| Compound | Space group | System | Theory | Remark | Result |
|---|---|---|---|---|---|
| orthorhombic HfZr3O8 | C222, #21 | neutral zirconium vacancy (V(Zr)) (site 1 of 2), 36-atom host supercell | GGA-PBEsol | - | net spin moment of the cell 4 μB; largest spin moment on one atom 0.656 μB |
| hexagonal CaNb6Sn6 | P6/mmm, #191 | substitutional aluminum on the tin site (Al(Sn)) (site 2 of 3), 1 out of 18 | HSE | - | density of states within about 0.4 eV of the Fermi level 0.395 states/eV per atom |
| Sc2AgGa | P4/mmm | - | SOGGA | - | density of states within about 0.2 eV of the Fermi level 0.721 states/eV per atom; mean Fermi velocity 3.266 10⁵ m/s |
| tetragonal VSiSb | P4/nmm, #129 | substitutional molybdenum on the vanadium site (Mo(V)), 1 out of 8 | TPSS | - | density of states within about 0.4 eV of the Fermi level 0.295 states/eV per atom |
| orthorhombic Cd2Zn2S3Se | Amm2, #38 | substitutional indium on the zinc site (In(Zn)), 1 out of 8 | HSE | - | calculated widest gap near the Fermi level 1.712 eV; calculated gap between filled and empty levels 0.000 eV |
| tetragonal Sc12ZnIn3 | P4/mmm, #123 | substitutional lead on the indium site (Pb(In)) (site 2 of 2), 1 out of 6 | GGA-PBEsol | - | density of states within about 0.4 eV of the Fermi level 1.423 states/eV per atom |
| trigonal Zr3Ta2AlC2 | P3m1, #156 | neutral zirconium vacancy (V(Zr)) (site 3 of 3), 32-atom host supercell, chemical potentials taken from the elemental phases | r²SCAN | - | defect formation energy 4.5 eV |
| monoclinic Zr2Ti2N3 | C2/m, #12 | (110) surface plane, 9.0 Å thick film | r²SCAN+rVV10+SOC | doubtful: it includes the strain energy of another functional's geometry | surface energy 2.8 J/m² |
| tetragonal LaNiSiN | P4/nmm, #129 | neutral lanthanum vacancy (V(La)), 32-atom host supercell, chemical potentials taken from the elemental phases | rMS-RPBEl | doubtful: it includes the strain energy of another functional's geometry | defect formation energy 4.6 eV |
| orthorhombic Hg2SnGeAs4 | Fmm2, #42 | - | BEEF-vdW | - | density of states within about 0.4 eV of the Fermi level 0.209 states/eV per atom |
| orthorhombic In6Ga2As4SbP3 | Fmm2, #42 | - | MACE-MPA-0 (machine-learned potential) | - | longitudinal speed of sound in a polycrystal 4.260 km/s; transverse speed of sound in a polycrystal 2.239 km/s; elastic Debye temperature 246.4 K |
| NdP | Fm-3m | (001) surface, 8.7 Å film | GGA-PBEsol | - | mean distance to the nearest neighbour 2.848 Å; distance between the film's outermost nuclei 5.719 Å; shortest distance between two atoms 2.837 Å |
| triclinic In2Al3PAs4 | P1, #1 | neutral arsenic self-interstitial (As(i)), 30-atom host supercell | GGA-PBEsol | doubtful | net spin moment of the cell 0.486 μB; largest spin moment on one atom 0.084 μB |
| tetragonal PtAu4Ag4 | I4/mmm, #139 | - | r²SCAN+D3(BJ)-ATM | - | density of states within about 0.2 eV of the Fermi level 0.254 states/eV per atom |
| Mg2PdAu8 | C2/m | (110) surface, 11.6 Å film | r²SCAN+SOC | doubtful: it includes the strain energy of another functional's geometry | surface energy 1.3 J/m² |
| hexagonal UPtSn | P-62m, #189 | (10-10) surface plane, 6.3 Å thick film | PBEsol+D3(BJ)-ATM | - | work function 3.4 eV |
| hexagonal MnBr2 | P63mc, #186 | freestanding sheet, layer count 3 | LDA | - | net moment 1.7 μB per atom |
| orthorhombic PtAu5 | Cmmm, #65 | (010) surface plane, 11.9 Å thick film | r²SCAN+SOC | doubtful: the k-mesh, or the interpolation on it, may be too coarse | work function 5.2 eV |
| rhombohedral MgLaSc2Pd4 | R-3m, #166 | (11-20) surface plane, 11.4 Å thick film | r²SCAN | - | mean distance to the nearest neighbour 2.727 Å; distance between the film's outermost nuclei 9.289 Å; shortest distance between two atoms 2.651 Å |
| Ga3Al5P5As3 | Cm | neutral Ga vacancy (site 3 of 3), 32-atom cell, from the pure elements | GGA-PBEsol | doubtful | defect formation energy 3.6 eV |
| cubic Hf4Co7Ge6 | Im-3m, #229 | substitutional tantalum on the hafnium site (Ta(Hf)), 1 out of 8 | r²SCAN | - | substitution energy 1.4 eV |
| trigonal ZrCo2P2 | P-3m1, #164 | (11-20) surface plane, 5.4 Å thick film | MS-PBEl | - | density of states within about 0.2 eV of the Fermi level 0.855 states/eV per atom |
| cubic ZrCo2Al | Pm-3m, #221 | - | HSE | doubtful | energy of formation -0.5 eV per atom |
| orthorhombic Hf2TiN2O3 | Amm2, #38 | - | r²SCAN | - | lattice constant a 10.42 Å; lattice constant b 3.934 Å; lattice constant c 10.20 Å; density 7.640 g/cm³; mean distance to the nearest neighbour 2.029 Å; mean distance from Ti to its 6 nearest neighbours 2.066 Å |